DFT results

Ti5Pb5O14 (space group P1) by GGA-PBEsol -> bulk elastic modulus 85 GPa
LiVO(AsO4) (space group P21/m) by r2SCAN+U (remark: the magnetic order is undecided) -> site magnetic moment (max.) 0.71 μ_B, saturation magnetisation μ_0M_s 0.12 T, lowest energy among non-FM spin configurations, referenced to FM 0.0 meV per magnetic atom
Bi3SnGaZn (space group Imm2), (1 0 5) slab by r2SCAN+rVV10 -> surface formation energy 0.51 J/m2
KRbSiS3 (space group C2/m) by HSE -> computed E_gap 3.88 eV
TiZrO4 (space group P2_12_12), Zn_{i} by r2SCAN, against HSE06's band edges -> trap depth of the deepest defect level, relative to the nearest band edge 0.58 eV
olivine Mn2GeO4, (1 0 0) slab by r2SCAN+U -> E_ads(H) on an anion 0.85 eV
In2ZnGeN4 (space group Pc), (0 1 0) slab by r²SCAN -> ionisation potential from a semi-local functional 5.36 eV, electron affinity χ from a semilocal functional 4.54 eV
AlFe8Hf3 (space group R3m) by r²SCAN -> site magnetic moment (max.) 2.43 μ_B, saturation magnetisation μ_0M_s 1.04 T, absolute value of the spin polarization at E_F 13 %, lowest energy among non-FM spin configurations, referenced to FM 35 meV per magnetic atom
Hf5Ge4 (space group Pnma), (0 1 0) slab by r²SCAN -> WF 4.91 eV
PdBaTeO6 (space group P312) by HSE -> computed E_gap 3.32 eV
MgHfBr6 (space group R-3), (01-12) surface by r2SCAN+rVV10 -> surface formation energy 0.23 J/m2
CaSbF5 (space group Cc) by r²SCAN -> electronic part of the relative permittivity at the r²SCAN level 2.35
LiCo4O8 (space group R-3m), (0001) surface by r²SCAN (remark: may be polar) -> surface formation energy 0.35 J/m2
Mg3CdS4 (space group I-42m) by r2SCAN+rVV10 -> mean atomic volume 23.1 A^3/atom
Ti2CS MAX phase, (10-12) slab by r2SCAN+rVV10 -> WF 3.29 eV
Zn4Y3Si4 (space group Immm), (0 1 3) slab by r²SCAN -> WF 3.08 eV
Pt7Mg12Sr2 (space group P-6), (21-31) slab by r²SCAN -> surface formation energy 1.05 J/m2
K2ZnBr3Cl (space group P21/m) by r2SCAN+rVV10 -> mean atomic volume 30.8 A^3/atom
Ga4GeSb2Se (space group I-42m) by r²SCAN -> formation enthalpy -0.27 eV per atom
antiperovskite PbSr3O, (2 1 0) slab by r²SCAN -> surface formation energy 0.84 J/m2
Cu16Sr7RaSi8Se32 (space group I222), (1 2 1) slab by r²SCAN -> surface formation energy 0.37 J/m2
Pd5KSb3 (space group Cmcm), (0 1 0) slab by r²SCAN -> WF 4.01 eV
YLaTe3 (space group Cmcm) by r²SCAN -> mean atomic volume 34.2 A^3/atom
CoY6Te2 (space group Amm2) by r²SCAN -> site magnetic moment (max.) 1.31 μ_B, saturation magnetisation μ_0M_s 0.00 T, absolute value of the spin polarization at E_F 0.00 %, lowest energy among non-FM spin configurations, referenced to FM -16 meV per magnetic atom
PdK2Te2 (space group Immm), (0 1 1) slab by HSE06, as a correction to r2SCAN+rVV10 -> HSE06 ionisation potential (IP) 3.67 eV, EA (HSE06, most stable surface) 2.76 eV
AlZnSbTe (space group R3m) by HSE06+D3 -> computed E_gap 2.16 eV
CrBiCa2O6 (space group Cmc2_1) by r2SCAN+U (remark: the magnetic order is undecided) -> magnetic moment 0.10 μB per atom
chi-Co3W by r²SCAN -> calculated density 13.02 g/cm³, decomposition energy ΔE_d (compound minus competing phases) 88 meV/atom, energy of cohesion 5.45 eV per atom, density of states at the Fermi level 0.67 per eV per atom
AlZnAu (space group F-43m) by r²SCAN -> modulus of elasticity in shear 19 GPa, E 53 GPa
VFeSbO6 (space group P4_2nm) by r2SCAN+U+rVV10 -> site magnetic moment (max.) 4.00 μ_B, saturation magnetisation μ_0M_s 0.00 T, lowest energy among non-FM spin configurations, referenced to FM -27 meV per magnetic atom
NbZr3C4 (space group R-3m) by GGA-PBEsol -> formation enthalpy -0.86 eV per atom
Hf4BN2 (space group Cmcm), (012) surface by r²SCAN -> surface formation energy 2.12 J/m2